Formula & Case & Functional & Remark & Harmonic wavenumber [1/cm] \\
\hline
α-cristobalite SiO2(101) slab bearing 4.9 single silanols (≡Si-OH) per square nanometer of surface & band of the Si-O stretch of OH bonded to Hf and Si (one mode per cell) at the reacting site after the step O-HfCl2(OH)* + H2O → O-HfCl(OH)2* + HCl (earlier: HfCl4 binds at O-H and loses Cl as HCl, then H2O replaces the grafted group's Cl with OH, releasing HCl), 1.6 nm² surface cell & r2SCAN+rVV10 & such values missed their lab check in r2SCAN+rVV10; the product may have lower forms & 839 \\